Relaxed structures from a DFT study of interstitial H in amorphous In-W oxide (In:W = 5:1)

They can include metastable forms and reference structures, such as a clean host or a free molecule. Learned potentials proposed many of the starting structures, and made any amorphous part.

A periodic cell (HIn50O105W10, charge +1), relaxed in HSE06:
166
Lattice="13.1703 0 0 0 13.1703 0 0 0 13.1703" pbc="T T T"
In 1.179 3.886 0.146
In 7.266 4.99 0.18
O 7.55 0.247 0.264
In 2.602 6.803 0.316
O 2.601 13.06 0.49
O 7.337 10.278 0.551
In 6.036 8.608 0.691
In 3.234 10.956 0.663
O 0.758 5.896 0.912
O 4.488 7.237 0.905
O 5.458 4.394 1.001
O 10.177 8.878 0.983
O 11.244 5.87 1.082
In 10.538 3.773 1.177
In 9.309 6.901 1.206
In 6.218 11.937 1.278
O 7.117 6.968 1.501
O 12.628 3.341 1.605
O 2.33 2.962 1.653
O 0.34 0.533 1.804
O 8.772 4.747 1.768
O 2.09 8.194 1.772
In 5.4 2.396 1.921
O 4.945 10.178 1.862
O 1.569 10.648 1.89
O 10.367 1.894 2.119
O 7.359 2.318 2.339
H 13.018 3.908 2.3
O 11.654 10.915 2.256
O 4.805 0.204 2.408
O 12.671 8.473 2.383
In 2.589 0.888 2.491
In 5.289 6.032 2.463
O 3.207 5.268 2.562
In 12.698 6.359 2.666
W 10.983 9.348 2.774
In 0.216 11.934 2.945
In 8.76 0.95 3.004
O 10.031 7.568 3.046
In 12.247 1.751 3.091
O 9.248 10.277 3.124
O 7.323 12.442 3.096
W 1.433 9.013 3.184
W 2.389 3.901 3.343
O 3.958 2.553 3.435
O 0.738 4.673 3.481
In 7.975 3.89 3.596
O 6.038 4.551 3.849
O 1.307 2.202 3.874
O 3.016 9.457 3.99
O 5.209 7.306 4.087
In 5.054 9.358 4.062
O 2.118 12.808 4.09
O 12.471 0.055 4.318
O 1.06 7.632 4.325
O 0.65 10.376 4.281
O 9.567 12.705 4.344
O 6.942 10.047 4.409
W 8.374 11.165 4.437
In 5.555 12.983 4.357
O 11.934 5.932 4.533
O 11.288 9.312 4.507
O 11.572 2.865 4.718
O 8.538 2.103 4.776
In 10.023 6.568 4.821
O 9.098 4.804 5.032
O 2.972 4.195 5.071
In 4.983 3.354 5.19
O 4.62 11.34 5.245
In 2.537 11.14 5.313
O 5.744 1.506 5.509
In 12.86 4.277 5.536
In 1.014 0.953 5.578
O 7.108 12.272 5.821
O 9.212 10.672 5.88
In 11.057 12.933 5.879
In 9.887 3.12 6.095
In 5.198 6.728 6.081
O 9.582 7.892 6.227
O 5.096 8.876 6.387
In 7.581 1.136 6.545
In 1.062 7.651 6.458
In 10.822 9.467 6.638
O 1.14 3.003 6.691
O 2.023 9.566 6.74
O 4.948 4.669 6.8
O 11.784 11.265 6.85
O 1.762 12.398 6.834
O 12.564 0.773 6.875
O 0.535 5.698 6.942
O 3.116 6.86 6.866
In 5.991 10.742 6.944
O 7.044 6.431 7.019
O 9.664 0.83 7.134
In 2.541 4.762 7.142
O 11.52 3.84 7.238
O 8.114 3.076 7.308
O 12.65 8.714 7.594
In 0.419 10.719 7.597
In 6.884 4.573 7.932
In 8.486 7.603 7.918
In 3.676 8.776 7.953
O 7.518 9.695 8.003
O 3.792 1.31 8.089
In 12.871 2.225 8.194
O 6.398 0.502 8.31
In 12.019 5.271 8.625
O 4.606 10.583 8.63
O 10.307 6.655 8.713
O 9.973 9.353 8.666
In 2.406 12.823 8.802
O 5.811 3.053 8.961
O 8.751 11.919 9.01
In 9.869 0.508 9.177
W 5.166 1.447 9.198
O 2.601 4.666 9.23
O 1.213 1.203 9.341
O 5.236 7.215 9.334
O 1.387 11.059 9.385
O 2.467 8.159 9.481
In 11.574 8.206 9.557
W 8.393 10.293 9.56
O 11.179 2.002 9.666
O 13.156 3.617 9.745
O 7.589 5.604 9.691
O 13.061 6.649 9.724
O 7.947 8.034 10.001
O 11.35 12.328 9.987
In 1.997 2.886 10.196
O 10.75 4.531 10.216
In 1.876 6.314 10.213
O 3.99 12.943 10.221
O 6.922 10.649 10.534
In 9.5 6.106 10.641
W 6.417 6.957 10.563
O 4.033 2.414 10.708
In 4.85 11.013 10.738
In 1.585 9.476 10.8
O 12.517 9.726 10.841
O 6.163 0.889 10.907
O 8.863 0.962 11.02
O 9.632 10.193 11.007
W 11.617 3.115 11.146
W 11.831 11.358 11.356
O 11.012 7.381 11.459
O 5.827 5.487 11.604
O 6.01 8.21 11.786
O 1.311 7.552 11.927
O 3.192 10.174 11.868
W 7.475 1.345 12.033
O 12.402 1.734 12.015
O 0.178 12.044 11.955
O 12.76 4.417 12.059
In 3.902 0.674 12.179
O 1.892 2.194 12.218
In 4.544 3.909 12.2
O 2.741 5.018 12.201
O 7.548 3.078 12.36
O 10.302 3.278 12.365
O 8.541 6.298 12.448
In 12.513 6.494 12.492
O 4.934 11.971 12.742
O 10.792 11.607 12.775
In 0.687 0.631 12.959
In 9.198 10.243 13.014
O 5.136 2.018 13.094

A periodic cell (HIn50O105W10, charge -1), relaxed in r2SCAN:
166
Lattice="13.1703 0 0 0 13.1703 0 0 0 13.1703" pbc="T T T"
In 7.241 4.996 0.137
O 7.589 0.254 0.225
In 1.011 3.836 0.28
In 2.61 6.782 0.367
O 2.601 13.027 0.448
O 7.369 10.29 0.591
In 6.057 8.629 0.714
In 3.222 10.926 0.671
O 0.736 5.904 0.836
O 11.174 5.905 0.894
O 4.511 7.257 0.887
O 10.203 8.889 0.948
O 5.444 4.403 0.986
In 10.56 3.75 1.103
In 9.295 6.922 1.131
In 6.235 11.961 1.259
O 7.119 6.971 1.526
O 2.354 2.975 1.663
O 12.554 3.617 1.749
O 8.772 4.731 1.686
O 0.378 0.6 1.774
In 5.402 2.423 1.937
O 2.112 8.08 1.912
O 4.944 10.191 1.866
O 1.528 10.592 1.855
O 10.405 1.873 2.087
O 7.389 2.273 2.248
O 11.694 10.848 2.247
O 4.81 0.202 2.359
In 2.599 0.915 2.449
O 12.674 8.318 2.43
O 3.216 5.278 2.487
In 5.295 6.028 2.452
In 12.599 5.981 2.517
W 11.033 9.258 2.753
In 0.228 11.958 2.899
In 8.81 0.915 2.961
O 9.982 7.537 3.005
In 12.326 1.934 3.054
O 9.27 10.221 3.108
O 7.34 12.426 3.071
W 1.352 8.941 3.253
W 2.416 3.933 3.374
O 3.97 2.526 3.466
In 8.009 3.84 3.514
O 0.882 4.81 3.716
O 6.053 4.49 3.784
O 1.32 2.256 3.877
O 2.978 9.501 3.987
O 5.142 7.295 4.07
In 5.011 9.364 4.053
O 2.134 12.822 4.055
O 12.508 0.134 4.257
O 0.61 10.4 4.282
O 9.599 12.656 4.302
In 5.557 12.975 4.308
O 6.928 10.017 4.375
W 8.393 11.115 4.401
O 11.885 5.872 4.46
O 1.064 7.678 4.511
O 11.292 9.245 4.511
O 8.552 2.073 4.727
O 11.58 2.83 4.803
In 9.994 6.549 4.792
O 9.049 4.783 4.99
O 3.074 4.226 5.087
In 5.042 3.333 5.216
O 4.613 11.367 5.229
In 2.523 11.135 5.299
O 5.744 1.459 5.505
In 1.038 0.966 5.553
In 12.85 4.31 5.572
O 7.118 12.245 5.787
In 11.11 12.96 5.803
O 9.21 10.636 5.872
In 9.862 3.133 6.124
In 5.095 6.726 6.064
O 9.581 7.881 6.211
O 5.02 8.921 6.347
In 7.597 1.05 6.503
In 1.085 7.674 6.624
In 10.833 9.453 6.629
O 1.172 3.021 6.697
O 4.983 4.631 6.83
O 2.04 9.605 6.793
O 11.805 11.26 6.785
O 1.806 12.43 6.823
O 12.627 0.72 6.9
O 3.101 6.834 6.922
In 5.971 10.761 6.911
O 9.717 0.801 7.063
O 0.497 5.713 7.067
O 6.821 6.575 7.107
In 2.581 4.715 7.17
O 8.084 2.922 7.294
O 11.53 3.839 7.275
H 8.87 5.315 7.615
In 0.425 10.773 7.616
O 12.664 8.741 7.689
In 7.053 4.617 7.877
In 8.565 7.338 7.89
In 3.718 8.779 8.01
O 7.495 9.739 7.971
O 3.782 1.404 8.077
In 12.876 2.227 8.186
O 6.358 0.452 8.296
O 10.007 9.385 8.643
In 12.079 5.283 8.681
O 4.634 10.594 8.651
O 10.474 6.727 8.766
In 2.437 12.86 8.796
O 8.77 11.911 8.943
O 5.899 3.068 8.961
In 9.881 0.486 9.107
W 5.181 1.486 9.18
O 2.635 4.666 9.257
O 1.208 1.206 9.384
O 5.172 7.328 9.387
O 2.342 8.163 9.409
O 1.4 11.108 9.406
W 8.423 10.255 9.475
O 11.161 2.007 9.612
In 11.609 8.27 9.621
O 13.146 3.62 9.748
O 7.533 5.613 9.816
O 7.987 8.043 9.927
O 13.066 6.584 10.015
O 11.382 12.352 9.954
In 1.968 2.917 10.247
O 10.715 4.544 10.237
O 4.013 12.937 10.204
In 1.963 6.316 10.307
In 9.497 6.161 10.642
W 6.399 6.999 10.582
O 7.015 10.644 10.574
O 4.025 2.414 10.706
In 4.933 11.013 10.746
In 1.593 9.515 10.816
O 6.158 0.878 10.91
O 8.87 0.968 10.943
O 12.54 9.74 10.872
O 9.748 10.257 10.983
W 11.549 3.082 11.14
W 11.758 11.363 11.357
O 10.936 7.478 11.506
O 5.705 5.581 11.638
O 6.095 8.303 11.803
O 3.248 10.168 11.854
W 7.501 1.359 11.989
O 12.356 1.682 11.99
O 1.387 7.649 11.986
O 0.144 11.996 11.976
O 12.659 4.353 12.089
In 3.922 0.658 12.161
In 4.482 3.917 12.216
O 2.678 5.037 12.168
O 1.855 2.238 12.262
O 7.483 3.115 12.268
O 10.183 3.163 12.321
In 12.539 6.51 12.345
O 8.436 6.38 12.397
O 4.971 11.971 12.728
O 10.748 11.708 12.797
In 0.686 0.603 12.906
In 9.202 10.252 12.969
O 5.093 2.031 13.112

A periodic cell (HIn50O105W10, charge -1), relaxed in HSE06:
166
Lattice="13.1703 0 0 0 13.1703 0 0 0 13.1703" pbc="T T T"
In 7.252 4.992 0.14
O 7.577 0.237 0.196
In 1 3.835 0.283
In 2.606 6.807 0.348
O 2.599 13.038 0.44
O 7.359 10.283 0.584
In 6.053 8.619 0.719
In 3.22 10.943 0.662
O 0.745 5.899 0.828
O 11.181 5.898 0.908
O 4.495 7.258 0.911
O 5.468 4.415 0.994
O 10.19 8.883 0.966
In 10.556 3.738 1.101
In 9.303 6.908 1.149
In 6.226 11.946 1.26
O 7.121 6.969 1.518
O 2.31 2.983 1.686
O 12.543 3.607 1.742
O 8.778 4.715 1.689
O 0.376 0.596 1.773
O 4.931 10.19 1.835
O 1.532 10.594 1.848
In 5.41 2.438 1.942
O 2.083 8.071 1.913
O 10.4 1.872 2.102
O 7.38 2.255 2.28
O 11.688 10.838 2.257
O 4.811 0.186 2.371
O 12.664 8.327 2.442
In 2.602 0.916 2.452
In 5.306 6.03 2.461
In 12.607 5.965 2.506
O 3.252 5.248 2.551
W 11.033 9.258 2.76
In 0.219 11.963 2.892
In 8.817 0.918 2.987
O 9.969 7.55 3.014
In 12.323 1.938 3.057
O 9.264 10.236 3.106
O 7.345 12.433 3.063
W 1.353 8.959 3.241
O 3.965 2.516 3.449
W 2.413 3.918 3.388
In 8.008 3.837 3.513
O 0.891 4.803 3.711
O 6.058 4.476 3.777
O 1.313 2.241 3.89
O 2.979 9.52 3.965
O 2.113 12.823 4.043
O 5.165 7.293 4.086
In 5 9.353 4.069
O 12.487 0.133 4.248
O 6.902 10.046 4.33
O 0.613 10.411 4.263
O 9.575 12.651 4.331
In 5.566 12.97 4.308
O 11.893 5.865 4.437
W 8.38 11.112 4.388
O 1.072 7.716 4.506
O 11.27 9.254 4.508
O 8.573 2.086 4.733
O 11.58 2.842 4.802
In 10.016 6.555 4.784
O 9.065 4.797 4.958
O 3.057 4.166 5.109
In 5.04 3.331 5.205
O 4.601 11.379 5.236
In 2.517 11.15 5.284
In 1.014 0.959 5.541
O 5.766 1.468 5.475
In 12.844 4.313 5.568
O 9.173 10.588 5.845
O 7.108 12.245 5.791
In 11.102 12.963 5.807
In 9.857 3.17 6.113
In 5.103 6.73 6.081
O 9.639 7.841 6.247
O 5.016 8.928 6.352
In 7.602 1.061 6.498
In 1.074 7.683 6.606
In 10.817 9.464 6.641
O 1.144 3.04 6.697
O 5 4.645 6.794
O 2.026 9.612 6.777
O 11.799 11.262 6.783
O 1.797 12.433 6.815
O 12.614 0.736 6.886
O 3.095 6.843 6.916
In 5.957 10.77 6.912
O 0.49 5.73 7.043
O 9.699 0.77 7.079
O 6.819 6.585 7.134
In 2.551 4.732 7.159
O 8.082 2.939 7.266
O 11.526 3.855 7.271
H 8.876 5.308 7.593
In 0.421 10.777 7.608
O 12.665 8.755 7.686
In 7.047 4.619 7.867
In 8.594 7.286 7.899
In 3.692 8.807 7.988
O 7.486 9.789 7.982
O 3.8 1.399 8.076
In 12.879 2.235 8.172
O 6.37 0.498 8.318
O 4.628 10.598 8.645
In 12.085 5.279 8.684
O 9.998 9.375 8.653
O 10.487 6.715 8.795
In 2.437 12.871 8.786
O 5.876 3.091 8.948
O 8.781 11.892 9.009
In 9.901 0.467 9.105
W 5.179 1.513 9.184
O 2.597 4.672 9.24
O 1.227 1.228 9.35
O 5.184 7.287 9.431
O 2.379 8.177 9.426
O 1.409 11.113 9.384
W 8.41 10.237 9.486
O 11.173 1.995 9.614
In 11.614 8.268 9.621
O 13.14 3.608 9.745
O 7.571 5.603 9.813
O 7.98 8.034 9.906
O 13.084 6.586 9.986
O 11.373 12.333 9.979
In 1.967 2.92 10.245
O 10.728 4.528 10.236
O 4.017 12.955 10.2
In 1.97 6.33 10.294
W 6.428 6.97 10.587
O 6.997 10.614 10.573
O 4.021 2.428 10.702
In 9.524 6.138 10.659
In 4.926 11.038 10.734
In 1.602 9.527 10.804
O 6.16 0.933 10.925
O 8.891 0.966 10.928
O 12.547 9.745 10.866
O 9.74 10.228 11.004
W 11.57 3.074 11.128
W 11.742 11.346 11.372
O 10.97 7.454 11.5
O 5.756 5.534 11.633
O 6.135 8.238 11.827
O 3.239 10.2 11.845
W 7.537 1.344 11.977
O 12.37 1.69 11.983
O 1.391 7.651 11.97
O 0.106 12.008 11.991
O 12.676 4.355 12.072
In 3.929 0.664 12.16
In 4.472 3.936 12.228
O 2.697 5.068 12.161
O 1.831 2.253 12.256
O 7.508 3.071 12.333
O 10.221 3.163 12.316
In 12.552 6.494 12.343
O 8.48 6.345 12.414
O 4.972 11.99 12.719
O 10.735 11.683 12.804
In 0.685 0.607 12.913
In 9.193 10.234 12.981
O 4.98 2.078 13.151

A periodic cell (HIn50O105W10, charge -1), relaxed in r2SCAN:
166
Lattice="13.1703 0 0 0 13.1703 0 0 0 13.1703" pbc="T T T"
O 4.896 2.086 0.055
In 7.297 4.823 0.091
O 7.677 0.134 0.161
In 0.966 3.84 0.264
In 2.577 6.807 0.326
O 2.614 13.041 0.469
O 7.323 10.279 0.578
In 3.195 10.909 0.648
In 6.021 8.623 0.709
O 0.692 5.898 0.786
O 11.129 5.884 0.878
O 4.482 7.241 0.885
In 10.564 3.711 1.049
O 5.493 4.419 0.981
O 10.221 8.829 0.974
In 9.253 6.9 1.162
In 6.212 11.954 1.266
O 7.124 7.024 1.547
O 2.288 2.994 1.683
O 8.783 4.709 1.681
O 0.371 0.597 1.766
O 12.535 3.623 1.766
O 1.535 10.499 1.802
O 4.912 10.176 1.859
In 5.439 2.446 1.983
O 2.074 7.938 1.977
O 10.422 1.857 2.085
O 7.435 2.297 2.196
O 11.709 10.787 2.232
O 4.836 0.194 2.393
In 5.336 6.035 2.435
In 2.629 0.912 2.455
O 3.275 5.253 2.528
In 12.567 5.937 2.496
O 12.645 8.247 2.516
W 11.038 9.229 2.815
In 0.262 11.923 2.822
In 8.814 0.915 2.946
In 12.341 1.911 3.054
O 9.96 7.541 3.06
O 9.259 10.234 3.052
O 7.344 12.45 3.058
W 1.355 8.861 3.303
W 2.421 3.932 3.374
O 3.959 2.51 3.463
In 8.037 3.853 3.531
O 0.888 4.811 3.708
O 6.059 4.446 3.764
O 1.331 2.22 3.893
O 2.971 9.455 4.026
O 2.125 12.746 3.995
O 5.205 7.272 4.09
In 4.997 9.34 4.053
O 12.516 0.076 4.236
O 0.599 10.353 4.166
O 6.893 10.054 4.267
W 8.37 11.118 4.342
O 9.601 12.637 4.291
O 11.862 5.845 4.443
In 5.545 12.948 4.35
O 1.046 7.66 4.609
O 11.253 9.355 4.579
O 8.527 2.077 4.703
O 11.62 2.784 4.816
In 10.007 6.586 4.872
O 9.093 4.791 5.019
O 3.071 4.196 5.112
In 5.029 3.338 5.219
In 2.487 11.109 5.33
O 4.602 11.322 5.26
In 1.067 0.929 5.529
O 5.738 1.47 5.521
In 12.842 4.333 5.565
O 9.106 10.566 5.832
O 7.11 12.26 5.792
In 11.121 12.948 5.774
H 12.918 10.995 5.928
In 9.887 3.08 6.086
In 5.204 6.726 6.095
O 9.68 7.92 6.307
O 5.126 8.875 6.377
In 7.585 1.107 6.531
O 1.143 3.081 6.692
In 1.04 7.758 6.728
In 10.777 9.643 6.738
O 5.002 4.665 6.837
O 2.035 9.635 6.849
O 1.965 12.552 6.788
O 12.671 0.664 6.903
O 3.136 6.85 6.892
In 5.994 10.768 6.942
O 9.712 0.922 6.966
O 7.089 6.445 6.978
In 2.527 4.783 7.148
O 0.457 5.777 7.097
O 8.066 3.074 7.23
O 11.51 3.845 7.255
O 11.171 11.648 7.476
In 0.252 10.963 7.605
O 12.556 8.842 7.766
In 6.898 4.58 7.926
In 8.481 7.63 7.939
In 3.705 8.777 7.962
O 3.805 1.446 8.111
In 12.899 2.234 8.142
O 7.457 9.691 8.062
O 6.361 0.462 8.288
O 4.592 10.594 8.636
In 12.021 5.253 8.686
O 10.314 6.624 8.726
O 9.891 9.328 8.734
In 10.243 0.101 8.818
In 2.444 12.855 8.783
O 8.675 11.909 9.031
O 5.913 3.048 9.059
W 5.188 1.459 9.221
O 2.606 4.663 9.236
O 5.187 7.256 9.328
O 2.283 8.131 9.332
O 1.216 1.207 9.357
O 1.275 11.154 9.386
O 11.175 1.869 9.54
In 11.516 8.213 9.608
W 8.354 10.285 9.636
O 13.114 3.589 9.748
O 7.554 5.611 9.668
O 13.002 6.557 10.007
O 7.913 8.031 10.04
In 1.971 2.907 10.231
O 10.659 4.428 10.202
O 11.528 12.309 10.183
O 4.002 12.935 10.201
In 1.919 6.302 10.289
In 9.45 6.058 10.623
W 6.366 6.955 10.584
O 6.889 10.638 10.632
O 4.018 2.387 10.734
In 1.554 9.495 10.735
In 4.839 10.996 10.738
O 8.957 0.827 10.814
O 6.169 0.814 10.958
O 12.503 9.644 10.964
W 11.52 2.949 11.068
O 9.612 10.235 11.077
O 10.868 7.405 11.468
W 11.902 11.29 11.541
O 5.747 5.465 11.563
O 5.946 8.224 11.793
O 3.182 10.166 11.806
W 7.649 1.219 11.897
O 12.371 1.576 11.92
O 1.371 7.64 11.934
O 12.569 4.273 12.087
In 3.96 0.642 12.179
O 7.526 2.97 12.229
O 2.661 5.055 12.152
O 0.289 11.88 12.167
O 1.827 2.28 12.253
O 10.183 3.009 12.296
In 4.432 3.909 12.253
In 12.474 6.441 12.315
O 8.393 6.292 12.384
O 4.933 11.942 12.739
In 0.727 0.623 12.912
O 10.808 11.61 12.914
In 9.209 10.258 13.114

A periodic cell (HIn50O105W10, charge -1), relaxed in HSE06:
166
Lattice="13.1703 0 0 0 13.1703 0 0 0 13.1703" pbc="T T T"
O 4.904 2.081 0.048
O 7.581 0.178 0.223
In 7.254 4.919 0.168
In 0.962 3.827 0.31
In 2.561 6.818 0.339
O 2.584 13.052 0.42
O 7.32 10.266 0.554
In 3.153 10.93 0.627
In 5.991 8.608 0.731
O 0.728 5.874 0.857
O 11.15 5.873 0.914
O 4.468 7.197 0.914
O 10.189 8.814 0.94
O 5.472 4.394 1.04
In 10.528 3.703 1.128
In 9.257 6.877 1.157
In 6.166 11.909 1.26
O 7.091 6.963 1.515
O 2.286 2.976 1.714
O 8.762 4.698 1.734
O 4.856 10.186 1.734
O 0.347 0.588 1.762
O 12.515 3.583 1.762
O 2.062 8.158 1.807
O 1.488 10.616 1.807
In 5.41 2.384 1.982
O 10.38 1.844 2.134
O 11.65 10.774 2.205
O 7.382 2.26 2.318
O 4.787 0.148 2.41
O 12.611 8.212 2.429
In 2.583 0.871 2.46
In 12.593 5.939 2.529
In 5.298 6.017 2.484
O 3.255 5.231 2.612
W 11.04 9.194 2.742
In 0.187 11.943 2.874
In 8.801 0.889 3.022
O 9.898 7.53 3.022
O 9.242 10.229 3.022
In 12.323 1.894 3.077
O 7.322 12.45 3.053
W 1.373 8.959 3.235
W 2.417 3.886 3.409
O 3.958 2.494 3.471
In 7.984 3.829 3.574
O 0.877 4.745 3.733
O 1.328 2.183 3.909
O 6.048 4.494 3.86
O 2.927 9.604 4.001
O 2.047 12.711 3.978
O 5.146 7.259 4.137
O 6.813 10.078 4.114
O 0.403 10.248 4.086
O 12.446 0.091 4.24
In 4.936 9.307 4.214
W 8.334 11.063 4.305
O 11.861 5.825 4.446
O 1.146 7.636 4.443
O 9.54 12.587 4.377
In 5.545 12.897 4.355
O 11.196 9.228 4.503
O 8.551 2.051 4.769
O 11.591 2.78 4.827
In 9.986 6.532 4.786
O 9.08 4.754 5.02
In 5.016 3.292 5.239
O 3.056 4.122 5.154
O 4.611 11.276 5.292
In 2.507 11.228 5.445
O 5.788 1.447 5.453
In 1.147 0.955 5.594
In 12.833 4.285 5.568
O 8.983 10.399 5.775
O 7.083 12.21 5.826
In 11.131 12.936 5.826
H 0.662 11.543 5.999
In 9.879 3.084 6.105
In 5.211 6.646 6.123
O 9.609 7.75 6.297
O 5.144 8.828 6.421
In 7.58 1.069 6.527
In 1.111 7.641 6.542
In 10.697 9.44 6.61
O 1.107 3.033 6.714
O 2.543 12.953 6.719
O 2.083 9.523 6.818
O 12.736 0.604 6.925
O 5.031 4.598 6.861
O 3.156 6.78 6.918
O 0.494 5.714 7.01
O 7.063 6.391 7.04
In 5.988 10.752 6.984
O 11.477 11.273 7.006
O 9.709 0.826 7.078
In 2.521 4.692 7.18
O 8.1 3.02 7.295
O 11.505 3.816 7.269
In 0.26 10.682 7.532
O 12.596 8.702 7.599
In 6.914 4.53 7.976
In 8.474 7.552 7.98
In 3.713 8.727 7.992
O 3.881 1.92 8.102
O 7.477 9.663 8.053
In 12.876 2.182 8.171
O 6.291 0.579 8.286
In 12.038 5.242 8.656
O 10.325 6.616 8.737
O 9.917 9.297 8.688
O 4.617 10.551 8.653
In 2.383 12.852 8.741
O 8.729 11.883 8.983
In 9.905 0.44 9.099
W 5.154 1.602 9.234
O 6.053 3.112 9.293
O 2.574 4.667 9.258
O 1.315 11.1 9.265
O 1.234 1.219 9.377
O 5.241 7.218 9.377
O 2.427 8.137 9.476
In 11.554 8.184 9.546
O 11.188 1.957 9.61
W 8.375 10.268 9.587
O 13.122 3.589 9.737
O 7.612 5.639 9.688
O 13.041 6.6 9.856
O 11.343 12.305 9.994
O 7.937 8.051 10.055
O 4.002 13.038 10.094
O 10.691 4.469 10.195
In 1.957 2.921 10.257
In 1.902 6.306 10.3
W 6.417 6.944 10.618
O 6.917 10.657 10.566
In 9.502 6.074 10.657
In 1.546 9.512 10.734
In 4.845 11.076 10.705
O 3.99 2.43 10.784
O 12.496 9.713 10.813
O 8.907 0.903 10.932
O 6.151 0.877 11.004
O 9.639 10.226 11.034
W 11.573 3.062 11.125
O 10.953 7.402 11.447
W 11.785 11.328 11.365
O 5.805 5.457 11.607
O 5.991 8.197 11.826
O 3.136 10.265 11.776
O 0.148 12.001 11.945
W 7.559 1.279 11.998
O 12.336 1.665 11.989
O 1.286 7.619 11.951
O 12.667 4.365 12.051
In 3.93 0.669 12.155
O 2.686 5.086 12.169
O 1.777 2.286 12.271
O 10.227 3.184 12.321
In 4.442 3.939 12.294
O 7.518 2.998 12.392
O 8.436 6.29 12.402
In 12.501 6.497 12.405
O 4.93 11.997 12.67
O 10.775 11.617 12.803
In 0.678 0.613 12.911
In 9.198 10.243 13.072

A periodic cell (HIn50O105W10, charge -1), relaxed in r2SCAN:
166
Lattice="13.1703 0 0 0 13.1703 0 0 0 13.1703" pbc="T T T"
O 5.081 2.065 0.016
In 7.225 5.033 0.037
O 7.557 0.328 0.281
In 0.948 3.857 0.32
In 2.578 6.783 0.386
O 7.354 10.343 0.523
O 2.62 13.046 0.488
In 6.039 8.668 0.653
In 3.233 10.931 0.702
O 5.435 4.473 0.938
O 0.718 5.913 0.886
O 11.162 5.959 0.868
O 4.492 7.284 0.85
O 10.194 8.89 0.893
In 10.519 3.753 1.11
In 9.266 6.953 1.092
In 6.247 11.994 1.307
O 8.751 4.8 1.487
O 7.107 7.039 1.476
O 2.292 3.018 1.703
O 0.383 0.613 1.801
O 12.503 3.651 1.792
O 2.136 8.144 1.886
O 4.963 10.196 1.887
O 1.539 10.621 1.882
In 5.472 2.538 1.992
O 10.396 1.896 2.133
O 11.709 10.819 2.145
O 4.839 0.221 2.399
O 7.451 2.48 2.378
In 5.282 6.077 2.421
O 12.691 8.316 2.43
In 2.622 0.943 2.483
O 3.196 5.31 2.521
In 12.522 5.991 2.56
W 11.042 9.237 2.742
In 0.184 11.953 2.887
O 10.012 7.578 2.992
In 8.784 1.109 3.142
In 12.311 1.94 3.086
O 9.293 10.306 3.086
O 7.356 12.507 3.116
W 1.364 8.957 3.249
O 3.941 2.536 3.449
W 2.376 3.966 3.397
In 8.078 4.185 3.586
O 5.983 4.484 3.709
O 0.855 4.86 3.776
O 1.279 2.291 3.908
O 2.992 9.478 4.014
O 5.2 7.3 4.085
In 5.037 9.364 4.067
O 2.169 12.862 4.106
O 12.509 0.117 4.272
O 0.635 10.418 4.288
O 11.683 5.766 4.441
O 6.945 10.072 4.37
W 8.408 11.17 4.384
O 9.565 12.769 4.376
In 5.552 12.98 4.353
O 1.047 7.67 4.485
O 11.343 9.357 4.473
In 9.652 6.263 4.702
O 8.497 2.316 4.904
O 11.534 2.778 4.869
O 3.075 4.223 5.107
In 5.038 3.336 5.175
In 2.525 11.135 5.306
O 4.619 11.342 5.257
In 1.048 0.963 5.573
O 5.722 1.471 5.558
In 12.787 4.298 5.573
O 9.24 10.674 5.846
O 7.111 12.275 5.837
In 11.131 12.909 5.832
In 5.169 6.704 6.083
O 9.569 7.835 6.052
In 9.936 2.972 6.353
O 5.087 8.876 6.38
O 9.386 5.04 6.547
In 10.832 9.382 6.539
In 7.555 1.079 6.593
In 1.105 7.636 6.584
O 1.206 2.963 6.728
O 5.054 4.626 6.807
O 2.049 9.56 6.799
O 11.789 11.2 6.805
O 12.645 0.67 6.931
O 3.131 6.801 6.916
In 5.975 10.77 6.938
O 1.795 12.378 6.858
O 0.505 5.68 7.027
O 7.008 6.451 6.996
O 9.736 0.799 7.089
In 2.551 4.687 7.167
H 9.903 5.447 7.268
O 11.667 3.715 7.38
O 8.134 2.836 7.612
O 12.656 8.685 7.644
In 0.419 10.724 7.604
In 8.498 7.629 7.787
In 7.016 4.538 7.875
O 7.51 9.702 7.944
In 3.728 8.745 8.005
O 3.733 1.329 8.111
In 12.95 2.155 8.243
O 6.323 0.405 8.341
O 10.381 6.615 8.623
O 9.968 9.317 8.579
In 12.15 5.228 8.709
O 4.606 10.583 8.655
In 2.417 12.792 8.836
O 8.771 11.911 8.912
O 5.798 3.028 8.961
In 9.882 0.487 9.139
W 5.13 1.434 9.212
O 2.632 4.63 9.252
O 5.254 7.294 9.28
O 1.362 11.042 9.421
O 1.218 1.143 9.483
O 2.443 8.124 9.486
In 11.579 8.206 9.52
W 8.412 10.282 9.503
O 7.581 5.606 9.646
O 11.191 1.969 9.66
O 0.01 3.583 9.811
O 13.091 6.603 9.941
O 7.969 8.059 9.909
O 11.413 12.319 9.901
O 10.731 4.519 10.22
In 1.982 2.892 10.291
In 1.973 6.279 10.329
O 3.99 12.909 10.254
W 6.43 6.998 10.535
O 6.962 10.668 10.51
In 9.479 6.13 10.557
O 4.016 2.373 10.759
In 1.587 9.464 10.833
O 12.505 9.71 10.849
In 4.882 10.983 10.765
O 9.675 10.225 10.944
O 6.14 0.856 10.952
O 8.87 0.908 10.971
W 11.554 3.072 11.167
W 11.852 11.372 11.316
O 10.929 7.438 11.394
O 5.731 5.537 11.523
O 6.004 8.302 11.724
O 3.218 10.159 11.889
O 0.216 12.027 11.941
W 7.501 1.362 11.996
O 1.316 7.632 12.002
O 12.369 1.699 12.054
O 12.623 4.389 12.11
O 2.679 5.077 12.15
In 3.976 0.645 12.222
O 7.463 3.123 12.208
In 4.461 3.921 12.231
O 1.848 2.296 12.32
O 10.167 3.14 12.318
O 8.336 6.477 12.255
In 12.505 6.542 12.375
O 10.783 11.694 12.71
O 4.974 11.948 12.761
In 0.721 0.627 12.938
In 9.223 10.29 12.977
